First-principles data

According to r2SCAN+rVV10, magnesium and tin co-doped zinc blende AlN, 25 at.% Mg and 25 at.% Sn on the cation sublattice (zero stress, one Al24Mg12Sn12N48 special quasirandom structure (SQS)) has an average Bader charge per Al atom of 2.48 e, an average Bader charge per Sn atom of 1.97 e, an average Bader charge per Mg atom of 1.69 e and an average Bader charge per N atom of -2.16 e. According to r2SCAN meta-GGA, a Zn atom (bonded to 4 O; 2.99 Å from the defect) at an O vacancy (charge +2; the missing O was bonded to 1 Ga and 2 Zn; nearest metals Zn at 2.4 Å, Ga at 2.4 Å, Zn at 3.0 Å, Zn at 3.2 Å and Zn at 3.5 Å) in a-GaZnO (Ga:Zn = 1:2) (remark: not checked against measurements; a learned potential made the glass; without the cell's charged background, about 0.2 eV higher per unit of positive charge; with the core hole its sign may differ) has an initial-state Zn 1s core-level shift (CLS) from the mean Zn binding energy in the defect-free film of 0.84 eV and a Zn 1s binding energy shift in the initial-state approximation, relative to the same atom without the defect of 0.94 eV. According to RPBE on r2SCAN geometries, a recoiling N atom in GaN [P63mc] (wurtzite structure, bonded to 4 Ga, 192-atom cell at 0 K, kicked along [-0.37 1 -0.63 0.32], 20° from pointing at a bonded neighbour, on a line that passes 0.7 Å from the Ga atom 1.8 Å ahead, one trajectory after a recoil of 29.7 eV) (remark: not checked against measurements) has an excess energy of the relaxed damaged cell over the undamaged cell of 6.97 eV. At the HSE06 on r2SCAN geometries level, an O atom (bonded to 1 In, 1 Ga and 2 Zn; 2.93 Å from the defect) at an O vacancy with one H 2.1 Å away (charge -1; as H on metal; the missing O was bonded to 2 Ga and 1 Zn; the metals nearest to the vacant site are Ga at 1.4 Å, Ga at 1.4 Å, Zn at 2.1 Å, In at 3.1 Å and Zn at 3.1 Å) in amorphous In-Ga-Zn oxide (In:Ga:Zn = 1:1:2) (remark: such values missed their lab check; a learned potential made the glass; metals trap two of the electrons, and in HSE06 such forms are almost never as stable as charge +1; the sign means little, as η is near 1) shows a ¹⁷O quadrupolar coupling constant C_Q of 2.17 MHz. At the r2SCAN+rVV10 level, an α-In2Se3-type monolayer of In2SeTe2 (Se-In-Te-In-Te from the bottom) (the polar form is the one with its fourfold metal below, in a form that is polar, but stacked as AbBaC, on the polar form's lattice) (remark: not checked against measurements; rough, as the gap is nearly or fully closed) shows an energy relative to the polar phase of 2.50 meV per 5-atom cell. At the r2SCAN+rVV10 level, the ligand transfer F* + BCl3 → Cl* + BFCl2, which hands Cl to a top Al atom (originally bonded to 3 N and 3 F) on AlN(0001):F (3 F per 4 top Al) (in-plane supercell area: 1.33 nm2) (remark: the polar slab has an unscreened field) shows a r(Cl–Al) for the newly formed bond, product of 2.62 Å. At the r2SCAN meta-GGA level, N on C's site in C [Fd-3m] (net spin 0 μB at charge +1 and 1 μB at charge 0) (remark: the carrier changes its orbital on the way; such barriers missed their lab check, and real ones can be far lower) shows a Marcus-theory energy barrier to electron capture, initial charge +1 of 0.03 eV and an activation barrier for capture of a hole at charge 0, Marcus model of 0.58 eV. At the binary-encounter-Bethe (BEB) theory on Hartree-Fock orbitals with an ωB97M-V threshold level, gaseous InBr3(OMe2) (name: tribromo(dimethyl ether)indium) (remark: this method missed its lab check) shows a maximum total electron ionization cross section σ_max of 22.1 Å². According to LAK on r2SCAN geometries, an O atom (bonded to 3 In and 1 Ga; 3.84 Å from the defect) at an O vacancy (charge +2; the missing O was bonded to 1 In and 2 Ga; nearest metals Ga at 2.2 Å, Ga at 2.3 Å, In at 2.5 Å, Ga at 2.8 Å and Ga at 3.6 Å) in a-InGaO (In:Ga = 1:1) (remark: such values missed their lab check; a learned potential made the glass) has a ¹⁷O quadrupolar coupling constant C_Q of 1.89 MHz. According to HSE06 hybrid DFT, Sr/W co-doped tetragonal ZrO2 (P42/nmc) with 6.25% Sr and 6.25% W on the cation sites (zero stress, one Zr28Sr2W2O64 special quasirandom structure (SQS)) (remark: not checked against measurements; the tetragonal cell is distorted, and is tetragonal only on average) has a pseudocubic lattice parameter, shortest axis of 5.111 Å, an intermediate edge length of the pseudocubic cell of 5.112 Å and a maximum pseudocubic lattice parameter of 5.312 Å. At the HSE06 hybrid DFT level, a silicon vacancy neighboring a phosphorus-on-silicon substitution in 4H-CSi (hexagonal and quasi-cubic Si sites, net spin 2 μB at charge +1 and 3 μB at charge 0, metastable configuration at charge +1) (remark: the same atoms are lower as another defect; may be a broken-symmetry spin state; the spin is unsure; such values missed their lab check) shows a luminescence band width at 0 K for capture of an electron by the defect with charge +1 of 0.32 eV and an emission bandwidth at 0 K for hole capture by a center of charge 0 of 0.34 eV. According to r2SCAN on HSE06 geometries, a titanium-on-gallium substitution neighboring a germanium-on-gallium substitution in β-Ga2O3 [C2/m] (charge +1, spin 1/2, on the Ga site with 4 O at a mean 1.84 Å and the Ga site with 6 O at a mean 2.00 Å, about C1 symmetry, nucleus: Ga with 4 O at 1.83 to 1.87 Å, 3.43 Å from the atom with the most spin) has a ⁶⁹Ga nuclear quadrupole coupling eQV_zz/h of 14.8 MHz and an atomic spin population (Voronoi partitioning) of 0.001 electrons. At the r2SCAN+rVV10 level, a (V_S + 2H) defect near the interface of amorphous SiO2 with a MoS2 monolayer (1.5 Å from interface 1 in monolayer MoS2) (remark: one site in one model; one charge is only metastable; includes a wider rearrangement of the stack; the same calculation in HSE06 missed its lab check) shows a (-1/-2) charge transition level above the VBM of monolayer MoS2 of 2.34 eV. According to LAK on r2SCAN geometries, an O atom (bonded to 2 Ga and 2 Zn at 1.88 to 2.37 Å) in a-InGaZnO (In:Ga:Zn = 3:2:1) (quenched structure 6, no defects) (remark: such values missed their lab check; a learned potential made the glass) has a ¹⁷O quadrupolar coupling constant C_Q of 3.77 MHz. According to r2SCAN meta-GGA, an O atom (bonded to 2 Ga and 1 Zn; to 1 Ga and 2 Zn without the defect; 3.87 Å from the defect) at interstitial H (charge -1; as a hydroxyl; nearest metals Zn at 2.4 Å, Zn at 2.6 Å, Zn at 2.7 Å, Zn at 2.7 Å and Zn at 2.7 Å) in a-GaZnO (Ga:Zn = 1:5) (remark: not checked against measurements; a learned potential made the glass; metals trap two of the electrons, and in HSE06 such forms are almost never as stable as charge +1; includes a lasting rearrangement of the glass; without the cell's charged background, about 0.2 eV higher per unit of positive charge; with the core hole its sign may differ) has an initial-state O 1s core-level shift (CLS) from the mean O binding energy in the defect-free film of -0.21 eV and an O 1s binding energy shift in the initial-state approximation, relative to the same atom without the defect of -0.15 eV. At the PBEsol ΔSCF on HSE06 geometries level, a Ge atom (bonded to 1 Si at 2.42 Å and 2 Ge at 2.48 to 2.53 Å; 2.0 Å from the defect's centre; 1.8 Å into the Si0.5Ge0.5 from the interface) at a Si vacancy (charge -2; 0.7 Å into the Si0.5Ge0.5 from the interface) in a stack of fully strained Si0.5Ge0.5 epilayer on (001)-oriented silicon (remark: atoms' shifts narrowly missed their lab check; one small model of the interface) shows a contribution of final-state screening to the germanium 2p XPS shift compared with the same atom without the defect of -0.10 eV. According to HSE06 hybrid DFT, an Al vacancy near the interface of a Si3N4 layer on the polar faces of Al0.25Ga0.75N (1.4-Å depth in Al0.25Ga0.75N relative to interface 2, (000-1) (N-polar) Al0.25Ga0.75N face adjoining Si3N4, bonded to 4 N atoms) (remark: one site in one model) has a net magnetic moment (spin only) in charge state +2 of 1 μ_B, a shortest N–N internuclear distance across the vacancy with defect charge q = +2 of 1.35 Å and a Hirshfeld spin moment of the N atom carrying the most spin, charge state +2 of 0.47 μ_B. At the r2SCAN+rVV10//rev-vdW-DF2 level, the reaction Rh(cod)(Cp)* + O* → Rh(cyclo[CH2CH2CHCHCH2CHCHCH])(Cp)* + OH* on Rh(211) precovered with 7.9 O per nm² (1.78 nm² cell, cod: 1,5-cyclooctadiene) (remark: the same calculation in rev-vdW-DF2 missed its lab check on clean surfaces' barriers; the barrier may be too high, as the path starts above the reactants' lowest state; the layer rearranges into a higher form than its reference, and a lower one may exist; the slab's lower magnetic state isn't used; the clean surface's cell may differ in width; it binds differently on the clean surface) shows a transition-state destabilization relative to the clean surface, both energies referenced to the gas (positive = less stable) of 3.22 eV. At the TASK level, C on Si's site near the interface of nitrided SiO2 on the polar faces of 4H-SiC (5.8 Å into the 4H-SiC from interface 1, the Si face, (0001), of 4H-SiC against nitrided SiO2) (remark: one site in one model; one charge is only metastable; the same calculation in HSE06 missed its lab check) shows an ε(+2/+1) − E_VBM, 4H-SiC of -0.56 eV, an ε(+1/0) − E_VBM, 4H-SiC of -0.31 eV, an ε(0/-1) − E_VBM, 4H-SiC of 3.12 eV, an ε(0/-2) − E_VBM, 4H-SiC of 3.07 eV and an ε(-1/-2) − E_VBM, 4H-SiC of 3.02 eV. According to r2SCAN-D4/SMD//B3LYP-D4, the aqueous cleavage of the Si-N bond of Si(NH2)2(OH)-NHSiH3 (a cluster model of silicon nitride) by OH⁻ (6 further explicit waters, etchant at 1 mol/L, associative path) (remark: this method missed its lab check; ωB97M-V's Si-N barriers are far below those from measured etch rates) has an activation free energy at 25 °C (largest rise from the reactants or any earlier minimum) of 56.3 kJ mol⁻¹ and a log10 of the reaction rate per bond in 1/s from the Eyring equation at 25 °C with 1 M etchant of 2.9. At the HSEsol level, antisite gallium on the arsenic sublattice neighboring a copper-on-gallium substitution in AsGa (lowest-energy structure taken separately for each charge) shows a minimum eigenvalue of the elastic dipole tensor P(q = -2), electron chemical potential at the VBM (positive for a defect that expands the host) of -8.9 eV, a middle eigenvalue of the elastic dipole tensor, charge state -2, EF at the valence band maximum (positive for lattice expansion) of 4.6 eV and a highest principal component of the elastic dipole tensor, P_max (charge state -2, Fermi level at the valence band maximum, positive for expansion of the host) of 4.6 eV. At the r2SCAN on HSE06 geometries level, a chromium-on-magnesium substitution in MgO (charge +2, spin 1, about C2h symmetry, nucleus: Cr with 6 O at 1.92 to 1.99 Å, part of the defect and with the most spin) shows an atomic spin population (Voronoi partitioning) of 1.959 electrons. According to r2SCAN meta-GGA, a Ga atom (bonded to 4 O; 3.21 Å from the defect) at interstitial H (charge -1; as H on metal; nearest metals In at 1.8 Å, In at 3.0 Å, Ga at 3.1 Å, Ga at 3.2 Å and Ga at 3.2 Å) in a-InGaZnO (In:Ga:Zn = 1:4:1) (remark: such values missed their lab check; a learned potential made the glass; usually not the lowest form at this charge; includes a lasting rearrangement of the glass) has a ⁷¹Ga C_Q of 27.7 MHz and a quadrupolar asymmetry of 0.48. At the HSE06 hybrid DFT level, an iron interstitial defect in luzonite-type AlAs4Ga3 (ordered structure, atoms exchanged with the bulk elements) (remark: a lower state may be missing; a hybrid suits this metal reservoir poorly; not checked against measurements) shows a midgap formation energy of 1.75 eV, a preferred defect charge q with the electron chemical potential at mid-gap of 1 e, a formation energy E_f of the defect with charge +2 for a Fermi level at the top of the valence band of 0.67 eV, a formation energy E_f of the defect with charge +1 for a Fermi level at the top of the valence band of 0.91 eV and a formation energy E_f of the defect with charge 0 for a Fermi level at the top of the valence band of 2.50 eV.